DFT results

* LiSi2B (space group P42/nmc): HSE calculated band gap 1.60 eV
* tetragonal ZrLi₂GeO (space group P4/mmm): r²SCAN formation energy from the elements -1.57 eV/atom
* K2TiI4Cl2 (space group C2/m): r²SCAN non-SOC r2SCAN band gap 0.96 eV
* monoclinic Ag₂Tl₂TeS₄ (space group C2/m): r²SCAN volume per atom 24.0 Å³/atom
* monoclinic Bi₂PdSr₄Sb₂ (space group C2/m): r²SCAN+rVV10 reflectance at a wavelength of 450 nm 48 %, reflectance at a wavelength of 550 nm 47 %, reflectance at a wavelength of 633 nm 50 %, reflectance at a wavelength of 650 nm 50 %
* tetragonal Ni₄CaGe₆ (space group I4̄2m): r²SCAN bare conduction-electron plasma energy Ep 3.70 eV, lowest principal unscreened plasma frequency 3.50 eV, lowest plasmon energy 16.84 eV, solar absorptance of an opaque sample 41 %, light transmittance τv of a 10 nm layer 18 %, hyperbolic window width 0.00 eV
* monoclinic Sn₄In₂Sr₃ (space group C2/m): r²SCAN DOS at the Fermi level 0.14 per eV per atom
* tetragonal AuBiF₆ (space group P4₁2₁2): r²SCAN + spin-orbit coupling SOC-induced valence-band spin splitting 0.00 meV, valence-band spin-splitting constant 0.11 eV Å, conduction band spin-splitting energy 7 meV, conduction band spin splitting parameter αc 0.10 eV Å